First-principles data

| Crystal | Symmetry | Case | Method | Remark | Result |
|---|---|---|---|---|---|
| WAs | Pnma | - | rev-vdW-DF2 | - | volume 16.5 Å³ per atom |
| SnZn₃ | Pm3̄m | in the unit cell of SnNi₃ | SevenNet-0 (machine-learned potential) | - | shear modulus (Hill average) 51.75 GPa; Young's modulus (Hill average) 143.1 GPa; elastic constant C11 251.3 GPa; elastic constant C12 178.7 GPa; elastic constant C44 65.66 GPa; Poisson's ratio (Hill average) 0.383 |
| TiWB2 | Amm2 | - | LDA | - | theoretical band gap 0.00 eV |
| HgIn₄P₄Se | R3m | - | HSE | doubtful: it includes the strain energy of another functional's geometry | formation energy -0.32 eV per atom |
| Fe₅Ni₇ | Cmmm | - | r²SCAN | - | net magnetic moment 1.59 μB per atom |
| CaV₃O₈ | P2₁/m | - | r²SCAN | - | mean distance from the Ca site to its first shell of neighbours 2.304 Å |
| Zr2Rh | I4/mmm | - | GGA-PBEsol | - | density of states within about 0.2 eV of the Fermi level 0.788 states/eV per atom; mean Fermi velocity 3.509 10⁵ m/s |
| Ta4Rh4As3P | Pm | - | PET-OMat-S (machine-learned potential) | - | shear modulus (Hill average) 48.12 GPa; Young's modulus (Hill average) 133.9 GPa; Poisson's ratio (Hill average) 0.391; longitudinal speed of sound in a polycrystal 4.621 km/s; transverse speed of sound in a polycrystal 1.956 km/s; elastic Debye temperature 265.2 K |
| Ti₂TaMoC₃ | P1̄ | under biaxial strain of +0.5% in the (010) plane | HSE | - | theoretical band gap 0.00 eV |
| CrPd₉Ag₂ | P4/mmm | ↑↓↑↓ spin stacking of (110) planes | GGA-PBEsol | doubtful | net magnetic moment 0.00 μB per atom |
| ordered ReSe₁.₂₅Te₀.₇₅ | P3m1 | - | MACE-MPA-0 (machine-learned potential) | doubtful: it includes the strain energy of another functional's geometry | formation energy 0.03 eV per atom |
| Ti₅WCo₄ | P4/mmm | - | PET-OMat-S (machine-learned potential) | - | shear modulus (Hill average) 53.80 GPa; Young's modulus (Hill average) 145.0 GPa; elastic constant C11 227.2 GPa; elastic constant C12 148.1 GPa; elastic constant C13 121.5 GPa; elastic constant C33 200.1 GPa |
| strontium zirconium selenide (SrZrSe₃) | Pnma | uniaxial [001] strain of +1%, laterally clamped | MACE-MPA-0 (machine-learned potential) | - | energy relative to the unstrained cell 0.657 meV/atom; uniaxial stress, positive in tension 0.785 GPa |
| Ga5P2AsSb2 | I-4m2 | - | MS1 | - | formation energy -0.24 eV per atom |
| Hf₂Zr₂CN₃ | P3m1 | - | AM05 | - | density of states within about 0.2 eV of the Fermi level 0.261 states/eV per atom |
| V3C2 | Cmcm | - | r²SCAN | - | volume 9.7 Å³ per atom |
| FeCoPt | P6₃/mmc | P = 3 GPa | PBEsol+SOC | - | theoretical band gap 0.00 eV |
| Pb₂V₃O₈ | C2/m | - | SevenNet-l3i5 (machine-learned potential) | without LO-TO splitting | highest zone-center phonon frequency 614 cm⁻¹ |
| YMn₂B₂ | I4/mmm | - | SCAN+rVV10 | doubtful | volume 12.6 Å³ per atom |
| Zn₂B₂SiO₇ | P4̄2₁m | - | SCAN | - | mean electron effective mass 0.42 electron masses |
| Cr₄NiGaC₂ | P6̄m2 | - | SevenNet-0 (machine-learned potential) | - | volume 10.7 Å³ per atom |
| Zr5NiZn4 | P4/mmm | +1.6% biaxial strain in the (001) plane | LDA | doubtful: the average over energy may be far from the value at the Fermi level itself, and can even change the other way | density of states within about 0.2 eV of the Fermi level 0.795 states/eV per atom |
| Mo₄AlGeC₂ | P6̄m2 | - | r2SCAN+rVV10 | - | density of states within about 0.2 eV of the Fermi level 0.532 states/eV per atom |
| CdV₂S₆ | C2/m | - | rev-vdW-DF2 | - | theoretical band gap 0.00 eV |